Simulation summary

[PET-MAD-S 1.6 (machine-learned potential)] AgAl5 [C2/m], (100) surface, 21.2 Å film: surface energy = 1.02 J m-2
[DFT-PBEsol] monoclinic TaVSb2O10 [Cm] (remark: doubtful: it includes the strain energy of another functional's geometry): formation enthalpy = -1.88 eV per atom
[DFT (r2SCAN)] rhombohedral Sc2GaAlO6 [R3], Sn atom occupying a Ga lattice site (Sn_Ga), 1 in every 4 substituted: lattice constant a = 5.155 Å, lattice constant c = 13.77 Å, average distance from the impurity site to the 6 nearest atoms = 2.190 Å, volume change per atom = 2.312 %
[DFT-PBE] orthorhombic Co3NiCu [Imm2], (010) facet, film thickness 7.1 Å: average nearest-neighbour interatomic distance = 2.419 Å, film thickness (nucleus to nucleus) = 5.435 Å, shortest nearest-neighbor distance = 2.364 Å
[DFT (r2SCAN)] CuSe2 [Pnnm], neutral Cu-on-Se antisite, 24-atom cell, Se-rich (remark: doubtful: it includes the strain energy of another functional's geometry): E_f = 1.38 eV
[PET-OMAD-S (machine-learned potential)] orthorhombic ZrTi2N3 [Immm], (010) facet, film thickness 4.4 Å: surface energy = 1.35 J m-2
[PBE+D4] fcc Au, (111) facet, film thickness 7.1 Å: electron work function = 5.21 eV [experimental value: work function 5.31 eV (fcc, (111) face)]
[MACE-MPA-0 (machine-learned potential)] SnGe2SeTe2 [P3m1], Cl substituting for Te (3-fold site), 1 in 8: substitution energy = -0.45 eV
[DFT (LDA)] rhombohedral Pb2TeS [R-3m], (11-20) facet, film thickness 4.4 Å: CBM depth below vacuum = 3.62 eV
[PBEsol+D3(BJ)] MgZn2S2Se [P3m1], (11-20) surface, 7.8 Å film: VBM depth below vacuum = 6.10 eV
[HSE06@PBE] orthorhombic CsAuO [Cmcm], (100) facet, film thickness 5.8 Å: VBM depth below vacuum = 3.36 eV
[DFT-PBE] orthorhombic MgZnO2 [Pmn21], neutral vacant Zn site (Va_Zn), +2% biaxial strain in the (001) plane (hexagonal {0001}), 32-atom supercell, referenced to the pure elements (remark: doubtful: it includes the strain energy of another functional's geometry): E_f = 6.17 eV